{"compound": "VCdTlCl6", "space_group": "C2/c, No. 15", "method": "r²SCAN+U+rVV10", "vanadium 3d band centre (filled states only, valence band top at zero) [eV]": -1.82, "Cl 3p orbital occupancy per atom": 5.5, "chlorine 3p band centre (filled states only, valence band top at zero) [eV]": -2.35}
{"compound": "Sn2LaSr", "space_group": "Pmc21, No. 26", "method": "r2SCAN meta-GGA", "net magnetization [T]": 0.046, "spin polarisation P(EF) [%]": -20}